Computed values

- W substituting for Ru at the coincidence interface of RuAl(110) with Ti-terminated TiN(111), most stable site, one solute atom per 1.64 nm², matched at 13:21 surface cells, rotated by 11.3°, TiN strained by 1.7% and -1.2%: r²SCAN (remark: an idealized interface, with no sites tried inside the TiN) minimum W-Ru distance from the solute 2.50 Å, minimum W-Al distance from the solute 2.63 Å, QTAIM charge of the W solute -0.33 e, W solute Voronoi volume 14.3 Å3